Task: estimate the DFT-r2SCAN result for ZrVFe intermetallic in Imma, No. 74.
Answer: volume 15.8 Å³/atom

Task: estimate the DFT-r2SCAN result for Ba2AlSn3 intermetallic in Cm, No. 8.
Answer: volume 34.4 Å³/atom

Task: estimate the DFT-r2SCAN result for TaNbCrFe in F-43m.
Answer: volume 14.4 Å³/atom

Task: estimate the r2SCAN+rVV10 result for RbMnZrSe3 in Cmcm.
Answer: volume 25.9 Å³/atom